(101)-oriented Hg2SiTe4 surface in I-42m, 16.7 Å thick layer; HISS; VBM depth below vacuum 5.94 eV
O4Sn2Ti in P4_2/mbc; MS-B86bl (remark: doubtful: it includes the strain energy of another functional's geometry); heat of formation -1.93 eV/atom
(010)-oriented GeHfNi surface in Pnma, 9.6 Å thick layer; r2SCAN+rVV10; work function Φ 4.47 eV
Sc3Te4 in Pbam, I_Te (4-fold site), site fraction 1/16; PBEsol; energy of substitution -0.04 eV
(101)-oriented Al2Fe3Ga surface in P4/mmm, 10.8 Å thick layer; PBEsol; calculated bandgap energy 0.00 eV
In2Pd2Sc in P-3m1; PBEsol; electronic DOS in a window of about ±0.2 eV centered on the Fermi energy 0.354 states/eV per atom
B2PbSe4 in I422, Sb_Se, site fraction 1/16; r2SCAN+rVV10; energy of substitution 2.40 eV
F2Mn2OSe2Sr2 in I4/mmm, Bi_Se, site fraction 1/8; r²SCAN; energy of substitution 3.22 eV
CuPt3 in R-3m; PBEsol; length of lattice vector a 2.722 angstrom; c 26.62 angstrom; theoretical density 18.91 g/cc; average distance from each atom to its closest neighbor 2.642 angstrom; smallest interatomic separation 2.616 angstrom
Sc6Ag5AuAl6 in P3; r2SCAN+D3(BJ)-ATM; mean atomic volume 18.3 A^3/atom
IrNiTaZn in I-4m2, Cu_Ir, site fraction 1/8; HSE06; electronic DOS in a window of about ±0.4 eV centered on the Fermi energy 0.272 states/eV per atom
K2ScTe8Y in P422; LDA; calculated bandgap energy 0.00 eV
(100)-oriented Cu3Ni4 surface in I4/mmm, 6.2 Å thick layer; HSE06; magnetization M 0.52 μB/atom
Fe7Ni3, thin film exposing the (100) face, ≈13-Å-thick layer, film plane {110} in the underlying cubic frame, outermost Fe exchanged for Mn; PBEsol; magnetization M 2.01 μB/atom
(001)-oriented CaF6In surface in Fm-3m, 4.3 Å thick layer; r²SCAN; average distance from each atom to its closest neighbor 2.088 angstrom; film thickness measured between the outermost atomic centers 4.045 angstrom; smallest interatomic separation 2.023 angstrom
Ga6InSb7 in P1, In_Sb (q = 0) (site 7 of 7), 28-atom simulation cell, with respect to the elemental phases; LDA (remark: doubtful: it includes the strain energy of another functional's geometry); formation energy E_f 1.24 eV
Si6Ge5Sn in Pm; LDA; calculated maximum gap around the Fermi energy 0.295 eV; calculated E_gap (HOMO-LUMO) 0.295 eV
CuAlSe2 in P42/m, (101) surface, 4.2 Å film; LDA; calculated smallest valence-to-conduction band gap at the same k-point 1.768 eV [expt.: bulk CuAlSe2 (chalcopyrite, I-42d): band gap 2.67 eV (298 K)]
Be2Cd2S7Zn3 in Cm, Va_Be (q = 0) (site 1 of 2), simulation box of 42 atoms; LDA (remark: doubtful: the moment doesn't fit the electron count, so bands are partly filled on this k-mesh); net magnetic moment of the simulation cell (spin only) 0.635 μ_B; largest single-site spin moment (m_max) 0.092 μ_B
AlCo2Si2 in P-3m1, Sn_Al, site fraction 1/9; MACE-MPA-0 (machine-learned potential); energy of substitution 2.08 eV
VMo3Ga2C2 in P3m1; PET-MAD-S 1.6 (machine-learned potential); mean atomic volume 12.9 A^3/atom
(001)-oriented CrB-type nickel monoboride surface, 10.4 Å thick layer; r²SCAN; electronic DOS in a window of about ±0.2 eV centered on the Fermi energy 0.271 states/eV per atom
(10-10)-oriented La3Ni2RhSn3 surface in P-62m, 6.4 Å thick layer; HSE06 (remark: doubtful: it includes the strain energy of another functional's geometry); surface energy γ 1.16 J m-2
BaBiCuTe3 in P-1, Va_Bi (q = 0), 36-atom simulation cell, with respect to the elemental phases; r²SCAN; formation energy E_f 1.86 eV